First-principles data

Q: What does PBEsol give for Li₃TlSe₃ in Pm-3m, No. 221?
A: The bulk modulus B is 40 GPa.

Q: What does optB88-vdW give for the TiNiGe₂(100) surface in Pmn2₁, No. 31 (d_slab = 3.9 Å) (remark: doubtful: it includes the strain energy of another functional's geometry)?
A: The specific surface energy is 1.15 J/m².

Task: estimate the PBE0@PBE result for an ultrathin sheet of carborundum (SiC) in P-6m2, No. 187 (1-layer).
Answer: ionization potential (IP) 5.85 eV
Experimentally, SiC (cubic, F-43m) has an ionisation energy of 7 eV (photoemission threshold).

Task: estimate the r²SCAN result for cobalt on the nickel site in Zr₃Ni₃Sb₄ in I-43d, No. 220 (sublattice concentration 1/12).
Answer: length of lattice vector a 9.094 Å, avg. dopant–NN distance (8 neighbors) 2.631 Å and volume change per atom 0.053 %

Task: estimate the HSE06 result for Si substituting for Ga (site 2 of 2) in Ga2AlP3 in P3m1 (12.5% Si) (remark: doubtful).
Answer: total magnetic moment per cell 0.500 μ_B and maximum spin magnetic moment on a single atom 0.011 μ_B

Task: estimate the HSE06@PBE result for the (100) surface of BaTeS2 in P-421m (3.6 Å film).
Answer: calculated minimum direct energy gap 1.781 eV

Task: estimate the TPSS result for a neutral native germanium interstitial in Mg₂TiGeO₆ in R3, No. 146 (40-atom host supercell, chemical potentials taken from the elemental phases) (remark: doubtful: it includes the strain energy of another functional's geometry).
Answer: formation energy 5.87 eV

Task: estimate the PET-MAD-S 1.6+D3(BJ) (machine-learned potential) result for an ultrathin sheet of gallium monosulfide (GaS) in R3m, No. 160 (4-layer).
Answer: cleavage energy Ecl 0.30 J/m²